Calculated properties

Within HSE, Ge replacing In (site 2 of 2) in In3Al2As5 (I-4m2) (on 1 of 9 sublattice sites) is found to have a calculated widest gap in the density of states around EF of 0.862 eV and a calculated HOMO-LUMO energy gap ΔEHL of 0.000 eV. Within optB86b-vdW, Te substituting for Se (site 1 of 6) in a sheet of WMo4S4Se6 (1 in 12) (remark: doubtful: it includes the strain energy of another functional's geometry) is found to have a substitutional energy of 0.75 eV. Tl2HgSnTe4 (I-42m) was studied in HISS+SOC, where its calculated band-gap energy equals 0.82 eV. Within HSE, a (0 0 1)-oriented surface of PdAu2Al6 (Immm) (6.3-Å-thick slab) (remark: doubtful) is found to have an electronic DOS in a window of about ±0.2 eV centered on the Fermi energy of 0.338 states/eV per atom. A (0 1 0)-oriented surface of In2ZrTe3 (C2/m) (12.8-Å-thick slab) was studied in r²SCAN, where its surface energy equals 0.47 J/m². Within GGA-PBEsol, Al substituting for Fe (site 3 of 3) in Fe3Co5Pd2 (P3m1) (16.7% Al) is found to have an electronic DOS in a window of about ±0.4 eV centered on the Fermi energy of 1.199 states/eV per atom, a spin polarisation in the vicinity of the Fermi level of -45.52 %, a total spin magnetic moment of the cell of 29.95 μB and a maximum site-projected spin moment of 2.685 μB. A (11-20)-oriented surface of Ru2PtAg (R3m) (5.4-Å-thick slab) was studied in GGA-PBEsol, where its electron work function equals 4.64 eV. Within GGA-PBEsol, Cs2SrCdAs2 (P-4m2) is found to have a C44 of 7.87 GPa, a VRH Poisson's ratio of 0.277, an isotropic aggregate VP of 2.768 km/s, a vt (polycrystal) of 1.537 km/s and a θD^el of 156.6 K.